Calculated properties

the reaction Al(CH2CHCH2)Cl* → AlCl* + CH2CHCH2* on Al-terminated Ni2Al3(10-11)
functional: RPBE//rev-vdW-DF2
remark: this method puts whole depositions too far uphill
surface reaction energy ΔE, each adsorbate in its own cell: -0.60 eV

amorphous In-Zn oxide (In:Zn = 1:2), In atom (bonded to 5 O; to 6 O without the defect; 3.42 Å from the defect) at an O vacancy with two H 4.3 Å away (charge 0; as two H on metals; the missing O was bonded to 4 In; the metals nearest to the vacant site are In at 2.2 Å, In at 2.7 Å, In at 2.7 Å, In at 2.9 Å and Zn at 3.0 Å)
functional: r²SCAN
remark: not checked against measurements; a learned potential made the glass; includes a lasting rearrangement of the glass; with the core hole its sign may differ
In 1s binding energy shift in the initial-state approximation, relative to the In mean in the pristine film: -0.08 eV
initial-state In 1s core-level shift (CLS) from the same atom's binding energy in the pristine structure: -0.07 eV

hydroxylated α-cristobalite SiO2(101) (single silanols, 4.9 OH/nm²), reaction O-SiH2(NHtBu)* + N2O → O-SiH(NHtBu)(OH)* + N2 (oxidant's insertion; following O-H* + SiH2(NHtBu)2 → O-SiH2(NHtBu)* + tBuNH2; the grafted Si is bonded to one O of the surface), computational cell spanning 1.63 nm^2
functional: transition-state theory on HSE06-D3(BJ)//r2SCAN+rVV10
remark: not checked against measurements; a lower path may exist
log10 of the gas-surface reaction rate per available site (s⁻¹) at a reactant partial pressure of 1 Torr and 100 °C: -22.6
log10 of the gas-surface reaction rate per available site (s⁻¹) at a reactant partial pressure of 1 Torr and 200 °C: -17.1
log10 of the gas-surface reaction rate per available site (s⁻¹) at a reactant partial pressure of 1 Torr and 300 °C: -13.5
log10 of the gas-surface reaction rate per available site (s⁻¹) at a reactant partial pressure of 1 Torr and 400 °C: -10.9
base-10 logarithm of the forward reaction rate constant (s⁻¹) from the adsorbed complex at 100 °C: -15.6
base-10 logarithm of the forward reaction rate constant (s⁻¹) from the adsorbed complex at 200 °C: -9.5

baddeleyite (ZrO2), Ga on the Zr site, total magnetic moment 3 μB for q = +2 and 2 μB for q = +1
functional: DD-r2SCAN
remark: the same atoms are lower as another defect
ΔQ in the one-dimensional configuration coordinate diagram (+2/+1): 2.52 amu^½ Å
maximum ionic displacement between the +2 and +1 charge states: 0.13 Å

cubic AlSb [F-43m, cubic], Sb_Al at the Sb core of the 30° Shockley partial dislocation, Burgers vector 1/6⟨112⟩, line along ⟨110⟩, glide plane (111), core structure: glide set, with its core atoms paired along the line, one defect per 17.5 Å of line
functional: HSE06 on r2SCAN geometries
remark: not checked against measurements
most stable charge state at the dislocation core with the Fermi level at mid-gap: -2 e
lowest-formation-energy charge state in the bulk crystal, EF at midgap: 1 e
+2/+1 charge-state transition energy in the bulk crystal, away from the dislocation, referenced to the bulk valence band edge: 0.52 eV
+1/0 charge-state transition energy in the bulk crystal, away from the dislocation, referenced to the bulk valence band edge: 0.91 eV
0/-2 charge-state transition energy in the bulk crystal, away from the dislocation, referenced to the bulk valence band edge: 1.73 eV

free-standing (101) slab of polar orthorhombic (Pca21) Hf0.5Zr0.5O2 with 8 cation layers, polar axis: c, ordering: alternate Hf/Zr planes, surface substitution: O → 2 F, count on each face: 1 per 37 Å² cell
functional: r2SCAN+rVV10
remark: not checked against measurements; includes the effect of the field from its faces' net charge; it may have no barrier to the lower form; only metastable
relative energy (vs. this slab's lowest-energy structure found): 50 meV per cation

hydroxylated (-111) surface of monoclinic HfO2, bearing 2.3 terminal and 2.3 bridging OH groups per square nanometre, reaction O-H* + SiMe3(OMe) → O-SiMe3* + MeOH (first ligand exchange), 1.31 nm² simulation cell
functional: ωB97M-V//r2SCAN+rVV10
remark: r2SCAN+rVV10 missed its lab check on barriers; the barrier may be largely the molecule's release from another site; the path ends above the lowest product, and the step's own rise may be far lower; the saddle covers only part of the step
overall reaction barrier, maximum energy rise from any state to a subsequent state, including product desorption: 1.39 eV

cubic ZnS, vacancy–Al complex (V_Zn–Al_Zn), charge -1, Cs symmetry, local vibrational mode: the 4th highest of 5 found about its light atoms, mostly of atoms other than the defect's Al, in a phonon gap
functional: r²SCAN
remark: its lab check passed, but had no case like this; the defect has a further local mode, which wasn't calculated
isotopic shift of the harmonic frequency on replacing ³²S with ³⁴S at one site 2.21 Å from the Al atom of the defect: -2.8 cm^-1

atomic N adsorbed on bare TiC(100), coverage 0.82 per nm²
functional: vdW-DF2
remark: the same calculation in r2SCAN+rVV10 missed its lab check; a bond of the surface opens
electronic adsorption energy ΔE_ads, exothermic negative: -5.62 eV
adsorption energy with respect to 1/2 N2(g): -0.50 eV

Si-I, substitutional W atom, charge state 0, 2 unpaired spins
functional: r2SCAN + T-matrix
remark: not checked against measurements; leaves out scattering by the defect's spin or reorientation
lowest resonance frequency of phonon scattering from scattering phase shifts, sharp and broad resonances alike: 2.2 THz

a-In–Ga–Zn–O with cation ratio In:Ga:Zn = 1:2:1, Ga atom (bonded to 4 O at 1.82 to 1.88 Å), no defects, quench #5
functional: r2SCAN with semicore states
remark: such values missed their lab check; a learned potential made the glass
⁷¹Ga C_Q: 17.4 MHz

bixbyite In2O3 [Ia-3], Zr on In's site next to interstitial O, in its lowest form at each charge
functional: r²SCAN
remark: the pair may not be bound; the supercell may bias an open shell's anisotropy; not checked against measurements
lowest eigenvalue of the elastic dipole tensor in charge state +2, with the Fermi level at the VBM (positive for lattice expansion): 7.8 eV
second-largest principal value of the elastic dipole tensor Pij at q = +2 with the Fermi level at the valence band edge (positive sign for expansion): 9.3 eV
largest elastic dipole eigenvalue at charge +2, Fermi energy at the valence-band maximum (positive if the lattice expands): 13.7 eV

SiH3SiH2SiH2* on Co/Si-terminated CoSi(100) bearing 1.3 pre-adsorbed N,N′-diisopropylacetamidinate (iPr-amd) ligands per nm², 1.56 nm² cell, iPr-amd: N,N'-diisopropylacetamidinate
functional: rev-vdW-DF2
net charge of the adsorbed species by Bader analysis: -0.20 e
adsorbate-induced work function change: 0.21 eV
highest harmonic vibrational frequency of the adsorbate: 2067 cm^-1

CuAu-I ordered InGaAs2 [P-4m2, tetragonal], H–C complex (H_i–C_As), In and Ga in alternate (001) planes (the real alloy is mostly random), charge 0, Cs symmetry, local vibrational mode: the 2nd highest of 6, a bend or wag of H across its bond to C
functional: r²SCAN
remark: the structure may be metastable in r2SCAN
harmonic wavenumber: 815 cm^-1
harmonic wavenumber for a supercell of 64 lattice sites with single-k-point sampling: 828 cm^-1
harmonic frequency with ¹³C substituted for ¹²C at the defect C atom: 811 cm^-1

rhombohedral Bi2Te3, Ta interstitial defect, at the chemical-potential limit giving the lowest formation energy, Δμ(Ta) = -0.38 eV (elemental reference)
functional: r2SCAN+rVV10 with HSE06 band edges
remark: a lower state may be missing; not checked against measurements
formation energy at the VBM for charge state +4: 0.32 eV
formation energy at the VBM for charge state +3: 0.60 eV
formation energy at the VBM for charge state +2: 1.21 eV
formation energy at the VBM for charge state +1: 2.02 eV
formation energy at the VBM for charge state -1: 4.01 eV
defect formation energy at mid-gap: 1.87 eV

a-InGaZnO4 (cooling rate 3 K/ps), In atom (neighbours O at 2.12, 2.17, 2.20, 2.22, 2.23 and 2.29 Å; nearest metal Ga at 3.03 Å; 4.52 Å from the defect) at an O vacancy with one H 2.8 Å away (charge 0; as H on metal; the missing O was bonded to 1 Ga and 3 Zn; the metals nearest to the vacant site are Zn at 1.9 Å, In at 2.2 Å, Zn at 2.6 Å, Zn at 2.7 Å and Zn at 3.1 Å)
functional: HSE06 on r2SCAN geometries
remark: not checked against measurements; a learned potential made the glass; it may ionize in a larger cell; this method's Ga and In couplings were 30 to 70% too small in two measured radicals; the isotropic part lacks core polarization; this form is never the stable one in HSE06
¹¹⁵In isotropic hyperfine coupling constant: 113 MHz
¹¹⁵In A-tensor principal value (smallest by absolute value): 112 MHz
principal hyperfine parameter Aii of ¹¹⁵In (second largest in magnitude): 113 MHz
principal value of A(¹¹⁵In) with the largest magnitude: 114 MHz

O vacancy with 2 N in place of 2 O beside it near the interface of amorphous HfO2 on monolayer WS2, in the amorphous HfO2, 1.1 Å away from interface 1
functional: HSE06+D3(BJ)
remark: one site in one model; involves a charge at which two N have bonded as N2 or its anion; the defect moves or rebonds away from this site; this method missed its lab check
isotropic 14N hyperfine parameter at the most spin-polarized atom in charge state +5: 5.5 MHz

cubic RuSi [Pm-3m, cubic], vacancy-assisted Pd migration, Ru sublattice, paired with V_Ru, rich limits at the elemental references or the onset of spontaneous vacancy formation, other compounds not considered
functional: optB86b-vdW on r2SCAN geometries
remark: the same calculation in r2SCAN missed its lab check; may not be converged with the cell's size; an upper bound; diffusion in real samples may be far faster
activation energy for diffusion including vacancy formation in the ruthenium-rich limit: 4.65 eV
activation energy for diffusion including vacancy formation in the silicon-rich limit: 4.05 eV

α-Al2O3 [R-3c, rhombohedral], Ga–C complex (Ga_Al–C_Al), q = +2, S = 1/2, approximately C1 symmetry
functional: r2SCAN on HSE06 geometries
integrated spin density summed over all Al sites: -0.02 electrons
integrated spin density summed over all C sites: 0.00 electrons
integrated spin density summed over all Ga sites: 0.00 electrons
integrated spin density summed over all O sites: 1.02 electrons

cubic ZnTe [F-43m, cubic], Ge on the Te site, q = -2, without phonon-carrier scattering
functional: PBEsol (partly with r2SCAN force constants) + T-matrix and Boltzmann transport
remark: the same calculation in r2SCAN missed its lab check on dopants that give free carriers; the defect's scattering is probably a little low; the change in the bonds probably reaches beyond the atoms calculated
defect density threshold for 10% suppression of κph at room temperature: 3.5e+19 cm⁻³
defect density threshold for 50% suppression of κph at room temperature: 4.6e+20 cm⁻³

surface reaction MoOCl4_ads → MoOCl3_ads + Cl_ads on Mo(321) with 7.2 × 10¹⁴ cm⁻² of preadsorbed CO, periodic surface cell of 1.11 square nanometres
functional: optB88-vdW//rev-vdW-DF2
remark: the same calculation in rev-vdW-DF2 missed its lab check on clean surfaces' barriers; the layer rearranges into a higher form than its reference, and a lower one may exist; it may split as it lands
activation energy from the adsorbed reactant: 0.38 eV

H-covered AlN(0001)-2×2 with N adatoms, neutral Sb atom on N's site, computational cell spanning 1.00 nm^2
functional: r2SCAN+rVV10
remark: this method missed its lab check; includes a rearrangement of the surface
segregation energy from the sixth atomic layer to an adatom's place (negative if favourable): -7.86 eV
segregation energy from the sixth atomic layer to the second atomic layer (negative if favourable): -7.91 eV
segregation energy from the sixth atomic layer to the fourth atomic layer (negative if favourable): -0.74 eV

clean platinum (111) surface, ordered monolayer of the sulfonic acid C18H38O3S (R-SO3H → RSO3* + ½ H2, R = octadecyl), grafting density 3.75 molecules/nm², 1 per simulation cell
functional: r2SCAN+rVV10 on rev-vdW-DF2 geometries
remark: not checked against measurements
reaction energy per molecule relative to the uncoated surface and gas-phase molecules (negative = favorable): -2.11 eV
WF of the uncoated surface: 5.84 eV

3C-SiC, Cu on the Si site, total magnetic moment 3 μB for q = 0 and 2 μB for q = -1
functional: HSE
remark: the spin is unsure
ΔQ in the one-dimensional configuration coordinate diagram (0/-1): 0.84 amu^½ Å
maximum ionic displacement between the 0 and -1 charge states: 0.07 Å

clean (100) surface of germanium with p(2×2) ordering of buckled dimers, Cl atom (bonded to Ge of the surface) of the adsorbed product of the step SiCl3* → SiCl2* + Cl* (earlier: Si2Cl6 dissociates at its bond to SiCl3; SiCl3 = trichlorosilyl), surface coverage 0.78 nm⁻²
functional: r2SCAN on r2SCAN+rVV10 geometries
remark: the product may have lower forms
Bader atomic charge q(Cl) in the electronic ground state: -0.56 e
atoms-in-molecules (AIM) charge on Cl with the core vacancy present and its charge counted: 0.07 e
increase in the adsorbate's Bader electron population with the core hole (an overestimate of the charge transfer): 0.27

the aqueous conversion of [TiCl3(OH)2(H2O)]²⁻ (distorted octahedral, doublet) to [TiCl3(OH)2]²⁻ (trigonal bipyramidal, doublet), balanced by liquid water
functional: r2SCAN-D4/SMD//B3LYP-D4 with no outer waters
remark: not checked against measurements
standard free energy change ΔG° at 25 °C: -8.8 kJ/mol

gaseous H2NO, name: aminoxyl radical
functional: binary-encounter-Bethe (BEB) theory on G0W0 levels//ωB97X-D3(BJ)
remark: not checked against measurements
position of the maximum in the electron ionisation cross-section: 90 eV

indium gallium oxide (amorphous, 2 In per 1 Ga), O atom (bonded to 3 In; 3.77 Å from the defect) at an O vacancy (charge 0; the missing O was bonded to 3 In and 1 Ga; nearest metals In at 2.0 Å, In at 2.1 Å, In at 2.1 Å, Ga at 2.3 Å and Ga at 4.0 Å)
functional: HSE06 on r2SCAN geometries
remark: such values missed their lab check; a learned potential made the glass; it may ionize in a larger cell
¹⁷O C_Q: -5.84 MHz

conversion of H2O + In(NH2)2(NH3)(NHIn(NH2)2(NH3)) to In(OH)(NH2)2(NH3) + In(NH2)3(NH3) in water, 1 mol dm⁻³ in pure water, undissociated forms, no explicit solvent
functional: PBE0-D3(BJ)/SMD//B3LYP-D4
remark: checked against only a few measurements
free-energy change ΔG from reactants to products at 25 °C: -16.5 kJ/mol

beta-Ga2O3 [C2/m, monoclinic], Os on the Ga site, at the Ga site with 6 O neighbors (average distance 2.00 Å), spin moment 2 μB in the +1 charge state and 1 μB in the 0 charge state
functional: HISS
remark: the host also self-traps holes; such values missed their lab check
free-to-bound emission linewidth at 0 K (hole capture in charge state 0): 0.56 eV

Ta_2 on clean GaN(10-10), most stable structure located, not reacted with the substrate
functional: r2SCAN+rVV10
remark: this method missed its lab check; the intact adatom is only metastable; rests on an intact structure that is metastable against reacting with the surface
energy per atom to break the cluster up completely into isolated adatoms on the surface: -0.27 eV
reaction energy for cluster(N) → cluster(N−1) + isolated adatom, all adsorbed: -0.54 eV

gaseous CuH(hfac), name: (hexafluoroacetylacetonato)hydridocopper
functional: G0W0@ωB97X-D3(BJ)//ωB97X-D3(BJ)
remark: not checked against measurements
vertical ionization energy from occupied level 7 (counted from the HOMO, degenerate levels as one): 12.6 eV
vertical ionization energy from occupied level 8 (counted from the HOMO, degenerate levels as one): 12.8 eV
vertical ionization energy from occupied level 9 (counted from the HOMO, degenerate levels as one): 12.9 eV
vertical ionization energy from occupied level 10 (counted from the HOMO, degenerate levels as one): 13.2 eV
vertical ionization energy from occupied level 11 (counted from the HOMO, degenerate levels as one): 13.4 eV
vertical ionization energy from occupied level 12 (counted from the HOMO, degenerate levels as one): 13.9 eV